First-principles data

Q: What does rev-vdW-DF2 give for the band of the umbrella of GeH3 bonded to Si (mixed with the umbrella of GeH3 bonded to Ge; one mode per cell) at the reacting site after the step Ge2H6(g) → GeH3* + GeH3* (at neighbouring atoms of two dimers in one row (bare Si and bare Ge)) on otherwise H-covered Si(001)-2×1 (2.4 nm² cell) (remark: not checked against measurements; the product may have lower forms)?
A: The surface-normal component of the infrared intensity per cell is 160 km/mol.

Q: What does r²SCAN give for an O atom (bonded to 2 In and 1 Ga; 3.15 Å from the defect) at an O vacancy (charge 0; the missing O was bonded to 2 In and 1 Ga; nearest metals Ga at 1.6 Å, In at 2.0 Å, In at 2.2 Å, Ga at 3.0 Å and In at 3.5 Å) in amorphous ternary oxide containing indium and gallium in a mole ratio of 3 to 1 (remark: not checked against measurements; a learned potential made the glass; with the core hole its sign may differ)?
A: The initial-state O 1s core-level shift (CLS) from the mean O binding energy in the defect-free film is 0.10 eV and the O 1s binding energy shift without final-state effects, relative to the same atom in the absence of the defect is -0.11 eV.

Task: estimate the B3LYP-D4/C-PCM result for the aqueous cleavage of the Si-O bond of SiF3-OGe(OH)3 (a cluster model of SiGe's oxide) by HF2⁻ (3 further explicit waters, etchant at 1 mol/L, associative path) (remark: this method missed its lab check).
Answer: Gibbs free energy increase at 25 °C between the two points that define the ωB97M-V barrier 26.7 kJ mol⁻¹

Q: What does r2SCAN+rVV10 give for the reaction Ru(EtCp)2 → Ru(EtCp)* + EtCp* (Ru(EtCp)2 = bis(ethylcyclopentadienyl)ruthenium) at a full inhibitor layer of acetic acid (bound by AcOH → C2H3O2* + ½ H2; 6.7 per nm²), less one molecule per cell, on Cu (111), bare (simulation cell cross-section 1.48 nm²) (remark: not checked against measurements; a product has no bond to the surface, and might desorb; the inhibitors move aside, over an unknown barrier)?
A: The E(adsorbed products) − E(separated reactants) is 1.67 eV.

Q: What does r2SCAN+rVV10//rev-vdW-DF2 give for the splitting of surface-bound IrO(Me-amd) into IrO and Me-amd adsorbates on the (111) face of iridium (Me-amd: N,N'-dimethylacetamidinate) (remark: this method puts whole depositions too far uphill)?
A: The ΔE_rxn (species adsorbed separately) is -0.45 eV.

Q: What does r²SCAN give for a Zn atom (bonded to 4 O; 3.27 Å from the defect) at interstitial H (charge -1; as H on metal; nearest metals Zn at 1.6 Å, In at 2.0 Å, Zn at 3.2 Å, Zn at 3.3 Å and In at 3.7 Å) in low-density amorphous structure of InGaZnO4 at 5.53 grams per cubic centimetre (remark: such values missed their lab check; a learned potential made the glass; usually not the lowest form at this charge)?
A: The ⁶⁷Zn quadrupolar coupling constant C_Q is 26.0 MHz and the EFG tensor asymmetry is 0.56.

Q: What does ωB97M-V/SMD//B3LYP-D4 give for F⁻-mediated Si–N bond scission in aqueous solution at a Si(OH)-NH vertex of the Si4(NH)6 cage (silicon nitride cluster model, H on the other vertices) (microsolvated by 3 extra waters, 1 mol/L etchant, associative route, not the most favorable path found) (remark: this method missed its lab check; ωB97M-V's Si-N barriers are far below those from measured etch rates)?
A: The Gibbs energy of activation at 25 °C taken as the largest increase from the reactants or any preceding minimum is 54.1 kJ mol⁻¹.

Q: What does PBEsol on HSE06 geometries give for a defect pair of B on the C site and a vacant C site in 4H-silicon carbide (4H polytype, charge 0, spin 1/2, on the quasi-cubic site of C and the quasi-cubic site of C, about C1 symmetry, nucleus: Si with 3 C at 1.86 to 1.92 Å, 3.01 Å from the atom with the most spin) (remark: rough, as it's sensitive to the k-mesh; the isotropic part lacks core polarization)?
A: The ²⁹Si isotropic hyperfine coupling constant is -49.1 MHz and the b(²⁹Si) (A∥ = a + 2b) is -8.67 MHz.

Q: What does r2SCAN-D4//ωB97X-D3(BJ) give for the ionizing collision of an electron with a free GeH2(OH2) molecule producing GeH(OH2) + H⁺ + 2e (remark: not checked against measurements)?
A: The 0 K thermochemical limit for the reaction is 16.53 eV.

Q: What does PBEsol give for the band of the wag of NH2 bonded to Si (3 modes per cell) on β-Si3N4(0001) (NH2: 6.0 nm⁻², NH: 6.0 nm⁻²) (supercell cross-section 1.5 nm²) (remark: not checked against measurements; less sure, as it couples to atoms that were held; rough, from few k-points)?
A: The infrared intensity per cell, sum of the two in-plane polarizations is 2.4 km/mol.

Task: estimate the r2SCAN-D4//ωB97X-D3(BJ) result for the reaction SnH(SiH3)(g) + e⁻ → SnH⁺(g) + SiH3(g) + 2e⁻ (remark: not checked against measurements).
Answer: 0 K thermochemical limit for the reaction 9.51 eV

Q: What does r2SCAN+rVV10 give for the reaction [CHO2]* + MoCl5 → Cl* + [CHO2]MoCl4* at a full inhibitor layer of HCOOH (bound by HCOOH + OH* → CHO2* + H2O; 4.5 per nm²) on a-Al2O3 (7.2 OH/nm²) (simulation cell cross-section 1.11 nm²) (remark: not checked against measurements; in the adsorbed product the ligand only bridges to the surface; one patch of a glass that a learned potential made; the slab has a lower form)?
A: The E(adsorbed products) − E(separated reactants) is -0.54 eV.

Q: What does HSE06 give for F on As's site in zinc-blende GaAs [F-43m] (charge +1, spin 1/2, about Cs symmetry, nucleus: Ga with 3 As at 2.45 to 2.48 Å, with the most spin) (remark: this charge is never the stable one)?
A: The Voronoi spin population of the atom is 0.407 electrons, the s contribution to the site's PAW-sphere spin magnetisation is 0.097 electrons, the PAW-sphere p spin population of the atom is 0.196 electrons and the integrated d spin density inside the atomic PAW sphere is -0.001 electrons.

Task: estimate the PBEsol + transition-state theory with r2SCAN vibrations result for tetragonal Os2Al3 [I4/mmm] (exactly stoichiometric) (remark: the same calculation in r2SCAN missed its lab check on diffusion in compounds; a lower path may exist; uses lower magnetic states in which it wasn't relaxed).
Answer: E_a of the formula-unit net-transport diffusivity (not tracer) at 300 °C, ∥ c 5.82 eV, common logarithm of the c-axis net-transport diffusivity (not the tracer value) of whole formula units in cm²/s at 100 °C -78.5, common logarithm of the c-axis net-transport diffusivity (not the tracer value) of whole formula units in cm²/s at 300 °C -51.3 and common logarithm of the c-axis net-transport diffusivity (not the tracer value) of whole formula units in cm²/s at 400 °C -43.7

Q: What does transition-state theory on rev-vdW-DF2//r2SCAN+rVV10 give for tetrakis(ethylmethylamido)hafnium adsorbed on amorphous SiO2 after drying, with exposed, strained Si and a free OH coverage of 1.4 per nm² (simulation cell cross-section 1.45 nm²) (remark: not checked against measurements; one patch of a glass that a learned potential made; the slab has a lower form)?
A: The Arrhenius activation energy E_a,des for desorption of the intact molecule, T = 250 °C is 3.12 eV, the decadic logarithm of the molecular desorption rate constant in s⁻¹ at 150 °C is -13.1, the decadic logarithm of the molecular desorption rate constant in s⁻¹ at 250 °C is -6.0, the decadic logarithm of the molecular desorption rate constant in s⁻¹ at 350 °C is -1.2 and the decadic logarithm of the molecular desorption rate constant in s⁻¹ at 450 °C is 2.2.

Q: What does transition-state theory on optB88-vdW//r2SCAN+rVV10 give for the reaction Hf(NEtMe)4 → Hf(NEtMe)3* + NEtMe* (Hf(NEtMe)4 = tetrakis(ethylmethylamido)hafnium) at a full inhibitor layer of acetylacetone (enol) (bound by Hacac → C5H7O2* + ½ H2; 2.5 per nm²), less one molecule per cell, on Ru (0001), bare (1.57 nm² supercell, gas pressure 10 Pa) (remark: not checked against measurements; from a constrained structure, not a true saddle; with estimated vibrations)?
A: The log k (base 10, k in s⁻¹) for the surface reaction from the adsorbed state at 250 °C is -1.8.